Calculated properties

Within r²SCAN+D3(BJ), MgZnPb2Br8 (space group C2/m, No. 12) (-4.5% uniaxial strain along [010]) is found to have a lowest zone-center optical phonon frequency (negative if imaginary) of 26.71 cm⁻¹.
Within GGA-PBEsol, TiPdAu (space group I4mm, No. 107) is found to have a ΔEf of -0.63 eV atom⁻¹.
TiSiC2 (space group P63mc, No. 186) (-4.5% biaxial strain in the (10-10) plane, other dimensions held) was studied in r2SCAN meta-GGA, where its elastic strain energy equals 70.65 meV atom⁻¹ and its half-trace of the in-plane stress tensor (compression negative) equals -23.15 GPa.
Rb2BaThS4 (space group P2/m, No. 10) (on the lattice of Rb2BaThSe4) was studied in HISS, where its calculated smallest direct gap equals 3.667 eV.
Cd2HgZn2Te5 (space group R3m, No. 160) was studied in r2SCAN meta-GGA, where its lowest zone-center optical phonon frequency (negative if imaginary) equals 19.87 cm⁻¹ and its lattice thermal conductivity perpendicular to the c axis at 300 K equals 2.458 W/(m K).
Within SevenNet-0 (machine-learned potential), Cs2Rb6Te3Se (space group Fmm2, No. 42) is found to have a ΔEf of -1.05 eV atom⁻¹.
Within r2SCAN meta-GGA, KSeO2F (space group P21/m, No. 11) is found to have a calculated smallest direct gap of 3.869 eV.
Within r2SCAN meta-GGA, ordered BaS0.25Se0.75 (space group Cmmm, No. 65) is found to have an atomic volume of 35.8 A^3/atom.
Within Stillinger-Weber (force field), CdZn4S3Te2 (space group R3m, No. 160) (-1.5% biaxial strain in the (11-20) plane) (remark: without LO-TO splitting) is found to have a highest Γ-point phonon frequency of 450 cm⁻¹.
Within r2SCAN meta-GGA, CsRbCdCa2O4 (space group Cm, No. 8) is found to have an atomic volume of 20.0 A^3/atom.
PtNiSe4 (space group C2/m, No. 12) was studied in rVV10, where its B0 equals 59 GPa.
ScIn2AlN4 (space group Amm2, No. 38) was studied in r2SCAN meta-GGA, where its lowest zone-center optical phonon frequency (negative if imaginary) equals 89.94 cm⁻¹, its κl,avg (300 K) equals 56.21 W/(m K) and its average lattice thermal conductivity of the isotopically pure crystal at 300 K equals 56.56 W/(m K).